Within HSE06 ΔSCF on r2SCAN+rVV10 geometries, an Al atom (in C4H10Al; bonded to 2 C, and to O of the surface) of reacted AlEt3 (split into C4H11AlO (with OH from the slab, with no bond to the surface) and C2H5 (on Si)) on OH/H-terminated Si₀.₅Ge₀.₅(100) (OH on Si and H on Ge of each dimer, alternating sides along the row) (at a coverage of 0.82/nm²) (remark: its lab check passed, but had no case like this; one random arrangement of the alloy; its calibration, in a metal, may not carry over; other products may be lower) is found to have an Al 2p3/2 core-level binding energy (CLBE, from the surface's pre-adsorption vacuum level, aligned to one measured peak) of 78.50 eV.
The reaction O-Zr(C5H5)(NMe2)2* + O3 → O-Zr(C5H5)(NMe2)(NMeCH2-OOOH)* (oxidant's insertion; following O-H* + ZrCp(NMe2)3 → O-Zr(C5H5)(NMe2)2* + HNMe2; the grafted Zr is bonded to one O of the surface) on α-cristobalite SiO₂(101) surface with a single-silanol density of 4.9 nm⁻² (1.63 nm² surface cell) was studied in r2SCAN+rVV10, where its d(C–O) at the TS (bond formed) equals 3.39 Å, its d(H–O) at the TS (bond formed) equals 1.37 Å, its transition-state interatomic distance of the C–H bond broken in the reaction equals 1.22 Å and its lower bound on the imaginary vibrational wavenumber of the transition state equals 300 cm⁻¹.
amorphous Ti₃₈B₂₅N₃₇ with one Ti atom replaced by Na (averaged over the different sites) was studied in PBEsol on r2SCAN geometries (remark: not checked against measurements; a learned potential made the glass), where its substitutional formation energy referenced to bulk Na and bulk Ti equals 2.92 eV.
A Zn atom (bonded to 3 O; to 5 O without the defect; 2.56 Å from the defect) at an O vacancy holding two H (charge 0; as two H on metals; the missing O was bonded to 2 In, 1 Ga and 1 Zn; nearest metals In at 2.0 Å, Ga at 2.3 Å, Zn at 2.6 Å, In at 2.6 Å and Zn at 3.5 Å) in low-density a-InGaZnO₄ (ρ = 4.75 g/cm³) was studied in LAK on r2SCAN geometries (remark: such values missed their lab check; a learned potential made the glass; includes a lasting rearrangement of the glass), where its QCC C_Q for Zn-67 equals -44.4 MHz.
Mg diffusion in bulk fcc Cu was studied in PBEsol (remark: the same calculation in r2SCAN missed its lab check), where its substitutional Mg energy relative to the most stable Mg site there equals 0.00 eV and its energy of the Mg_Cu–V_Cu pair relative to the most stable Mg state there equals 1.09 eV.
interstitial H in amorphous SnO2 (156-atom sample no. 4) was studied in HISS (remark: a learned potential made the glass; not checked against measurements), where its charge transition level ε(+1/-1) below the CBM using the lowest-energy site of each charge state (-1 state restricted to the hydride) equals -0.79 eV and its energy separation EC − ET for the +1/-1 transition between the lowest-energy sites of the two charge states equals -0.19 eV.
Within r2SCAN, a pair made of substitutional N and substitutional C in diamond-cubic Ge (space group Fd3̄m, No. 227) (net spin moment: 1 μB for charge -2, 0 μB for charge -3) (remark: it has rearranged away from the named sites; one charge is never the lowest (negative U); depends on the cell's size; one charge would lose its carrier to a band; such values missed their lab check) is found to have a lattice relaxation energy in charge state -2, starting from the relaxed structure of charge state -3 of 0.05 eV, a HR factor, q = -2, starting at the q = -3 geometry of 4.4, an effective harmonic phonon energy of the q = -2 potential energy curve in the -2/-3 configuration coordinate diagram of 10 meV, a lattice relaxation energy in charge state -3, starting from the relaxed structure of charge state -2 of 0.07 eV, a HR factor, q = -3, starting at the q = -2 geometry of 5.6 and an effective harmonic phonon energy of the q = -3 potential energy curve in the -2/-3 configuration coordinate diagram of 12 meV.
Within RPBE, a Si dangling bond (backed by three Si) near the interface of Al2O3 on Si(001) (0.5 Å into the Si from interface 2, the lower (001) face of Si against Al2O3, total charge 0, reaction: Si• + HCl → Si-Cl + H) (remark: one path at one site in one model; not checked against measurements) is found to have a reaction energy ΔEr with non-interacting reactants and non-interacting products of 0.94 eV.
Within r2SCAN, cubic BN (F-43m) with Se on 1.56% of the N sites (1.3×10²¹ cm⁻³) (periodic array of neutral dopants, at the undoped r2SCAN lattice, no spin-orbit coupling) (remark: the same calculation in HSE06 missed its lab check) is found to have a Fermi energy EF above the valence-band maximum (VBM) of 5.230 eV, an electron conductivity effective mass of 0.423 m0 and a plasma energy Ep without background dielectric screening of 2.08 eV.
A Ga atom (in C2H6Ga; bonded to 2 C, and to 2 O of the surface) of the adsorbed product of the step O-H* + GaMe3 → O-GaMe2* + CH4 on hydroxylated m-HfO₂(1̄11) with 2.3 terminal OH, 2.3 bridging OH and 2.3 H₂O per nm² (at a coverage of 0.76/nm²) was studied in PBEsol ΔSCF on r2SCAN+rVV10 geometries (remark: not checked against measurements; the product may have lower forms), where its ΔEB(Ga 2p3/2) with Ga bonded to 3 C in gas-phase GaMe3 as zero equals -1.39 eV.
Within PBEsol on HSE06 geometries, Mg incorporated on the Al sublattice in θ-Al₂O₃ (space group C2/m, No. 12) (charge +1, spin 1, on the Al site with 6 O at a mean 1.93 Å, about Cs symmetry, nucleus: Al with 4 O at 1.73 to 1.83 Å, 1.83 Å from the atom with the most spin, mean of 2 alike) is found to have an aluminum-27 nuclear quadrupole coupling eQV_zz/h of 8.14 MHz and a N↑ − N↓ in the atom's Voronoi cell of -0.002 electrons.
A pair made of a N monovacancy and C incorporated on the B sublattice in h-BN (space group P6₃/mmc, No. 194) (defect charge -2, lattice constants taken from experiment) was studied in r2SCAN (remark: such values missed their lab check, which had only other elements), where its initial-state B 1s core-level binding-energy shift relative to the perfect crystal, averaged over 2 atoms 2.0 Å from the defect center equals -1.91 eV, its initial-state B 1s core-level binding energy shift relative to the pristine crystal for an atom 2.2 Å from the defect center equals -1.75 eV, its initial-state ΔEB(B 1s), defective minus perfect crystal, for a single atom 2.5 Å from the defect centre (lower signed value of 2 site types there) equals -1.68 eV, its initial-state chemical shift of the boron 1s binding energy, referenced to the perfect lattice, for the atom with the higher value of 2 distinct kinds lying 2.5 Å from the centre of the defect equals -0.89 eV, its initial-state B 1s core-level binding energy shift relative to the pristine crystal for an atom 3.0 Å from the defect center equals -3.14 eV and its initial-state B 1s core-level binding energy shift relative to the pristine crystal for an atom 3.2 Å from the defect center equals -2.06 eV.
the reaction Hf(CH3)Cp2* → Hf(CH3)(Cp)* + (Cp)* on Hf/N-terminated HfN(100) was studied in r2SCAN+rVV10//rev-vdW-DF2 (remark: the same calculation in rev-vdW-DF2 missed its lab check), where its activation barrier relative to the adsorbed reactant equals 1.09 eV.
gaseous As(O)H2 (name: dihydridooxoarsenic) was studied in G0W0@ωB97X-D3(BJ)//ωB97X-D3(BJ) (remark: not checked against measurements), where its binding energy of the occupied level numbered 7 from the HOMO, degenerate sets counted once equals 14.3 eV, its binding energy of the occupied level numbered 8 from the HOMO, degenerate sets counted once equals 14.5 eV, its binding energy of the occupied level numbered 9 from the HOMO, degenerate sets counted once equals 14.8 eV, its binding energy of the occupied level numbered 10 from the HOMO, degenerate sets counted once equals 20.0 eV, its binding energy of the occupied level numbered 11 from the HOMO, degenerate sets counted once equals 20.5 eV and its binding energy of the occupied level numbered 12 from the HOMO, degenerate sets counted once equals 28.8 eV.
The reaction N2H4 → NHNH2* + H* (dissociative adsorption) on bare Ni(111) (0.83 nm² cell) was studied in transition-state theory on rev-vdW-DF2//r2SCAN+rVV10 (remark: r2SCAN+rVV10 missed its lab check on barriers), where its log rate (base 10, s⁻¹ per free site) with the gas at 1 Torr as the initial state, at 300 °C equals 4.4, its log rate (base 10, s⁻¹ per free site) with the gas at 1 Torr as the initial state, at 400 °C equals 3.9, its log10 of the rate constant in s⁻¹ from the adsorbed state at 100 °C equals 2.3, its log10 of the rate constant in s⁻¹ from the adsorbed state at 200 °C equals 4.5, its log10 of the rate constant in s⁻¹ from the adsorbed state at 300 °C equals 6.0 and its log10 of the rate constant in s⁻¹ from the adsorbed state at 400 °C equals 7.0.
Within DD-PBE0, O_i in a-In-Ga-Zn-O (In:Ga:Zn = 2:1:2) (at a site where it rests at charge 0 as a peroxide ion, with O bonded to Zn at 2.10 Å, In at 2.20 Å, In at 2.23 Å, and O bonded to In at 2.30 Å, In at 2.41 Å, In at 2.44 Å, Fermi level at the conduction band minimum, against ½O2) (remark: a learned potential made the glass; not checked against measurements, and a related check on crystals missed; one site in one model) is found to have a defect formation energy E^f[X^q] for q = 0 of 1.01 eV and a defect formation energy E^f[X^q] for q = -2 of -1.55 eV.
Within LAK on r2SCAN geometries, an In atom (with a share of the trapped electrons; neighbours O at 2.10, 2.12 and 2.21 Å; nearest metal In at 2.85 Å; 2.49 Å from the defect) at interstitial H (charge -1; as a hydroxyl; nearest metals Zn at 2.4 Å, In at 2.5 Å, Zn at 2.6 Å, In at 2.8 Å and In at 3.1 Å) in amorphous In-Zn oxide (In:Zn = 2:1) (remark: such values missed their lab check, which had only other elements; a learned potential made the glass; metals trap two of the electrons, and in HSE06 such forms are almost never as stable as charge +1; includes a lasting rearrangement of the glass) is found to have a C_Q (e²qQ/h) of ¹¹⁵In of -314 MHz and an asymmetry ηQ of the quadrupole coupling tensor of 0.15.
Within optB88-vdW//rev-vdW-DF2, NH₃* → NH₂* + H* on Ru(101̄5) at a DMBD precoverage of 1.2 nm⁻² (1.69 nm² cell, dmbd: 2,3-dimethylbutadiene) (remark: the same calculation in rev-vdW-DF2 missed its lab check on clean surfaces' barriers; any barrier to entering the layer is left out) is found to have an apparent activation energy relative to the gas-phase reactant of -0.42 eV.
Within LAK on r2SCAN geometries, an H atom (of a hydroxyl; nearest O at 0.973 and 2.04 Å; its O has Zn at 2.03 Å (which has 4 O), Ga at 2.09 Å (5 O), Zn at 2.09 Å (4 O)) at interstitial H (charge +1; as a hydroxyl; nearest metals Ga at 2.3 Å, Zn at 2.5 Å, Zn at 2.5 Å, Ga at 2.9 Å and Ga at 3.1 Å) in amorphous gallium zinc oxide with an atomic Ga:Zn ratio of 2:1 (remark: such values missed their lab check, which had only other elements; a learned potential made the glass) is found to have a ²H quadrupole coupling constant C_Q of 0.276 MHz and an asymmetry ηQ of the quadrupole coupling tensor of 0.03.
An O atom (bonded to 2 Ga and 1 Zn; 3.10 Å from the defect) at an O vacancy (charge +2; the missing O was bonded to 2 Ga and 1 Zn; nearest metals Zn at 2.6 Å, Ga at 2.9 Å, Ga at 3.0 Å, Zn at 3.1 Å and Zn at 3.2 Å) in amorphous 1:1:2 indium-gallium-zinc oxide was studied in r2SCAN (remark: such values missed their lab check; a learned potential made the glass; includes a lasting rearrangement of the glass), where its ¹⁷O quadrupole coupling constant (C_Q) equals 3.95 MHz and its asymmetry ηQ of the quadrupole coupling tensor equals 0.44.
An In atom (bonded to 5 O; 3.56 Å from the defect) at an O vacancy holding two H (charge 0; as two H on metals; the missing O was bonded to 2 In and 2 Zn; nearest metals In at 2.1 Å, Zn at 2.2 Å, Zn at 2.4 Å, In at 2.8 Å and Zn at 3.0 Å) in amorphous indium zinc oxide with an atomic In:Zn ratio of 1:2 was studied in LAK on r2SCAN geometries (remark: such values missed their lab check, which had only other elements; a learned potential made the glass; includes a lasting rearrangement of the glass; the sign means little, as η is near 1), where its C_Q (e²qQ/h) of ¹¹⁵In equals -227 MHz.
Within PW6B95-D3(BJ)//ωB97X-D3(BJ), the TaBr₅·(CH₃)₂NNH₂ adduct preceding gas-phase protolysis to Ta(CH₃N(CH₃)NH)Br₄ and HBr (spin multiplicity 1) (remark: not checked against measurements) is found to have an enthalpy relative to the separated reactants at 298 K of -109.3 kJ mol⁻¹.
Within HSE06 on r2SCAN geometries, cubic BN (F-43m) with Si on 1.56% of the N sites (1.3×10²¹ cm⁻³) (periodic array of neutral dopants, at the undoped r2SCAN lattice, site symmetry 3m, no spin-orbit coupling) (remark: not checked against measurements) is found to have a calculated forbidden energy gap of the dopant-free host of 5.786 eV.
Pt in place of one Ni atom 5.0 Å below the Ni/Si-terminated NiSi(010) surface (axes b < a < c) was studied in rev-vdW-DF2 (remark: this method missed its lab check on pure metals), where its E_f(Pt_Ni) vs. solid Pt and FM bulk Ni equals -0.16 eV.
Within HSE06, a pair made of N incorporated on the O sublattice and N incorporated on the O sublattice in bixbyite In₂O₃ (space group Ia3̄, No. 206) (charge +2, spin 1, about C2 symmetry, nucleus: O with 4 In at 2.13 to 2.25 Å, 3.5 Å from the atom with the most spin, mean of 2 alike) is found to have a l = 1 component of the spin population in the atom's PAW sphere of 0.008 electrons.
Gd/F co-substituted polar orthorhombic HfO₂, Gd at 12.5% of the cation sublattice and F at 6.25% of the anion sublattice (zero external stress, one special quasi-random Hf₂₈Gd₄O₆₀F₄ cell, domain-wall-free switching with interchange of the spacer and polar layers) was studied in r2SCAN (remark: the same calculation in r2SCAN+rVV10 missed its lab check; another path to the same state is lower; real films switch at far lower fields), where its Ec,int from the path's maximum slope, forward direction equals 16.3 MV/cm and its intrinsic coercive field from the maximum slope of the switching path, backward equals 11.1 MV/cm.
Within HSE06, a pair made of W incorporated on the Hf sublattice and F incorporated on the O sublattice in ordered Hf₀.₅Zr₀.₅O₂ (space group Pc, No. 7) (polar orthorhombic phase, Hf and Zr in alternate (001) planes, charge +1, spin 1, on the O site with 2 Hf and 1 Zr at a mean 2.11 Å, about C1 symmetry, nucleus: O with 1 W at 2.07 Å, 2 Zr at 2.15 to 2.28 Å and 1 Hf at 2.23 Å, 2.07 Å from the atom with the most spin) (remark: the sign means little, as η is near 1) is found to have a nuclear quadrupole coupling constant of ¹⁷O of -1.58 MHz and an asymmetry of the EFG tensor of 0.97.
An ordered monolayer of the thiol C18H38S (R-SH → RS* + ½ H2, R = octadecyl) on pristine TiC(100) was studied in r2SCAN+rVV10 on rev-vdW-DF2 geometries (remark: this kind of calculation missed its lab check), where its energetically most favorable coverage on a per-molecule basis (out of 3.57, 4.29 and 5.36) equals 3.57 molecules/nm².
Within PBEsol on r2SCAN geometries, the recoil ejection of O from the surface of fluorinated rutile GeO2(110), with 5.6 terminal F and 5.6 bridging F per nm² (O recoil perpendicular to and away from the surface, site 1.85 Å below the outermost atom, 3 O–Ge surface bonds, cell area 1.07 nm², 0 K) (remark: not checked against measurements) is found to have an energy required to fully detach neutral O without re-optimisation of any atomic positions of 7.82 eV.
Within RPBE//rev-vdW-DF2, the reaction Zr(MeCp)2(CH3)* → Zr(MeCp)2* + CH3* on Al-terminated D023-ZrAl3(110) (remark: this method puts whole depositions too far uphill) is found to have a reaction energy with each species adsorbed separately of 0.02 eV.
Within HSE06-D3(BJ)//r2SCAN+rVV10, the etch step (*Si)2SiBr2 + HBr(g) → (*Si)SiBr3 + *SiH (HBr breaking the Si-Si back bond; once the site has reacted with 1 Br2) on (2×1) Si(100) with Br on every dimer atom, one each (1.18 nm² surface cell) (remark: not checked against measurements; includes the strain of a crowded layer; one ligand starts as a bridge to another atom) is found to have a pre-reaction adsorption energy, negative for a bound state of -0.24 eV.
An ordered monolayer of the phosphonic acid C6H2F5O3P (R-PO(OH)2 → RPO3H* + ½ H2, R = pentafluorophenyl) on pristine (111) facet of Ag (grafting density 2.78 molecules/nm², 1 per simulation cell) was studied in rev-vdW-DF2 (remark: not checked against measurements), where its per-molecule reaction energy ΔEr (from the uncoated surface and gaseous reactant, ΔEr < 0 favorable) equals -1.35 eV, its grafting energy per unit area from the vapour onto the ungrafted surface (negative = favourable) equals -3.8 eV/nm² and its work function of the bare surface equals 4.77 eV.